DFT results

gaseous CrCpF⁺, quartet, cation of: (cyclopentadienyl)fluorochromium by ωB97X-D3(BJ) -> shortest Cr–C bond length (central atom to ligand) 2.161 Å, max. central atom-ligand distance d(Cr-C) 2.216 Å, internuclear separation R(Cr–F) 1.732 Å, θ(Cp-Cr-F) 151 °